Simulation summary

- cubic strontium molybdate(IV) in Pm-3m: RPBE density of states within about 0.2 eV of the Fermi energy 0.379 states/eV per atom
- Sc2V2NiAg in P4/mmm: DFT (PBEsol) density of states within about 0.2 eV of the Fermi energy 1.044 states/eV per atom
- ordered PtGe0.5Si0.5 in Pmc2_1, sheared by +2.25% between the [100] and [001] axes: DFT (PBE) density of states within about 0.2 eV of the Fermi energy 0.248 states/eV per atom, elastic strain energy 1.259 meV atom⁻¹, σ_shear 1.112 GPa
- ReS2Te2W in P-6m2: TPSS density of states within about 0.2 eV of the Fermi energy 0.375 states/eV per atom
- Ge2PdPt5Si in Amm2: r2SCAN+rVV10 density of states within about 0.2 eV of the Fermi energy 0.214 states/eV per atom
- A15 GeV3 in Pm-3n: DFT (r2SCAN) density of states within about 0.2 eV of the Fermi energy 1.307 states/eV per atom
- Pt3S2Se4 in P3m1, +1.5% biaxial strain in the (0001) plane: r2SCAN+D3(BJ)-ATM (remark: doubtful: it relaxed to a cell whose proportions differ from the given one's by over 8%) density of states within about 0.2 eV of the Fermi energy 0.059 states/eV per atom, elastic strain energy 5.103 meV atom⁻¹, average in-plane normal stress (+ tensile, − compressive) 2.619 GPa
- ZrWSn2S4 in P-6m2, +2.25% biaxial strain in the (0001) plane: DFT (LDA) density of states within about 0.2 eV of the Fermi energy 0.368 states/eV per atom
- intermetallic NbNiCo2 in P4/mmm: LDA (VWN) density of states within about 0.2 eV of the Fermi energy 0.787 states/eV per atom, mean carrier speed at the Fermi energy 2.261 10⁵ m/s, DOS spin polarization near EF -36.21 %, max. atomic spin moment ms 0.326 μ_B
- intermetallic NbMoNi4Al2 in P4/mmm: AM05 density of states within about 0.2 eV of the Fermi energy 0.624 states/eV per atom
- intermetallic MnFeNi6 in P4/mmm: RPBE density of states within about 0.2 eV of the Fermi energy 0.691 states/eV per atom, DOS spin polarization near EF -45.31 %, max. atomic spin moment ms 3.363 μ_B
- intermetallic RhCo in Cmmm: WC density of states within about 0.2 eV of the Fermi energy 1.581 states/eV per atom, mean carrier speed at the Fermi energy 3.223 10⁵ m/s, DOS spin polarization near EF -42.84 %, max. atomic spin moment ms 1.879 μ_B
- gold indium germanide (Au4InGe) in P-6m2, keeping the Cu4InGe lattice: DFT (PBEsol) density of states within about 0.2 eV of the Fermi energy 0.361 states/eV per atom
- TiTaSiGe in Pmmm, -2% biaxial strain in the (010) plane: LDA (VWN) density of states within about 0.2 eV of the Fermi energy 0.459 states/eV per atom
- CuGe3Te4 in Cmmm, +1.6% axial strain along [001] at fixed cross-section: DFT (PBE) density of states within about 0.2 eV of the Fermi energy 0.449 states/eV per atom, elastic strain energy 1.744 meV atom⁻¹, uniaxial stress (tension positive) 1.443 GPa
- barium tantalum tin oxide (Ba2TaSnO6) in P4/mmm, +3.6% isotropic strain within the (001) plane: WC density of states within about 0.2 eV of the Fermi energy 0.099 states/eV per atom